Crystal, Symmetry, Theory, Result
SmYS2Br2, "Pmm2, #25", r2SCAN+rVV10, volume 30 Å³ per atom
ReIn2H5, I4mm, r2SCAN+rVV10, quadrupole coupling size (In) 1031 MHz; highest NQR line (In) 172 MHz